Simulation summary

Q: What does GW (G0W0@r2SCAN) give for La2TaNbO8 in P2, monoclinic?
A: The calculated widest gap in the density of states around EF is 5.305 eV and the calculated highest occupied to lowest unoccupied eigenvalue gap is 5.305 eV.